Formula  Space group  System  Functional  Remark  Result
initially bare Pt(111), after adsorbing 22.5 O per nm²  -  removal of one surface atom as Pt(g), 0.80 nm² cell  RPBE//r2SCAN+rVV10  not checked against measurements; a rebuilt layer, which a real surface needn't reach; an upper bound  lowest removal energy found among the sites, with any ligands supplied by the surface 4.46 eV
a-InGaZnO4 with an OH site density of 6.9 sites/nm²  -  reaction C3H9OSi* + H* → C3H10OSi at a full inhibitor layer of (dimethylamino)trimethylsilane (bound by SiMe3(NMe2) + H* → SiC3H9* + C2H7N; 3.4 per nm²), 1.16 nm² supercell  transition-state theory on optB88-vdW//r2SCAN+rVV10  r2SCAN+rVV10 missed its lab check on layers' densities and losses; one patch of a glass that a learned potential made; the saddle may be that of another motion; the slab has a lower form  Arrhenius Ea,fwd at 250 °C 1.33 eV; log10 of the forward rate coefficient in s⁻¹ at 250 °C 0.6; log10(k_rev/s⁻¹) at 250 °C 10.9
CO adsorbed at the a-HfO2 surface with an F density of 6.7 per nm²  -  adsorbed without dissociation, 0.84/nm²  r2SCAN+rVV10  not checked against measurements; one small patch, and a learned potential made the glass; the surface is metastable, as it has a lower form  adsorption energy (negative if bound) -0.63 eV
rutile-type tantalum dioxide  -  crystal structure from r2SCAN  r2SCAN + Boltzmann transport with a constant mean free path  this method missed its lab check; the lattice has imaginary phonons at 295 K in one or more functionals; so anisotropic that a polycrystal's value can lie far from the mean  ordinary RH at 295 K (H ∥ a, low-field limit, negative if electron-like) -2.35 ×10⁻¹⁰ m³/C; ordinary Hall resistivity per unit field ρH/B at 295 K for weak B along c (negative for electron-like conduction) -3.42 ×10⁻¹⁰ m³/C; low-field ordinary Hall constant at 295 K, averaged over field directions (positive if hole-like) -2.70 ×10⁻¹⁰ m³/C
Hf0.5Zr0.5O2 in the tetragonal P42/nmc structure with Fe replacing 6.25% of the cations, charge-balanced by vacancies on 1.56% of the O sites  -  zero stress, one Hf15Zr15Fe2O63 special quasirandom structure (SQS)  r2SCAN+rVV10  -  effective coordination of Fe atoms 4.3; average first-shell bond length of Fe 1.947 Å; effective coordination of Hf atoms 6.5; average first-shell bond length of Hf 2.128 Å; effective coordination of Zr atoms 6.7; average first-shell bond length of Zr 2.149 Å
NaTl-type CdLi  -  -  r2SCAN + Boltzmann transport with electron-phonon scattering  this method missed its lab check  ρph(295 K) 8.12 μΩ-cm; electron mean free path at 295 K, ρλ/ρph 12.5 nm
ScAl7N8  Cm  Hf on Sc's site, an ordered alloy  HSE  a further charge may be stable; this method missed its lab check  most positive stable charge state 1 e; lowest thermodynamically stable charge state 0.00 e
gaseous SiCpF⁺  -  doublet, cation of: (cyclopentadienyl)fluorosilicon  ωB97X-D3(BJ)  -  stockholder (Hirshfeld) charge on Si 0.58 e; sum of Hirshfeld atomic charges over the C5H5 ligand 0.56 e; stockholder (Hirshfeld) charge on F -0.14 e; Si Hirshfeld spin population 0.63; Hirshfeld spin population of the cyclopentadienyl (Cp) group 0.26; F Hirshfeld spin population 0.11